Calculated properties

a-HfO<sub>2</sub> (6.7 F/nm²), surface Hf atom (bonded to 5 O and F, and to C of the adsorbate; 3.3 Å below the adsorbate-free surface's top heavy atom) beside intact adsorbed AlEt3, coverage 0.84 per nm² by r²SCAN+rVV10 (remark: one small patch, and a learned potential made the glass; the surface is metastable, as it has a lower form) => minimum Hf–O bond length 2.00 Å, longest Hf–O bond 2.63 Å, bond length d(Hf-F) 2.12 Å, length of the Hf-C bond to the adsorbed species 2.68 Å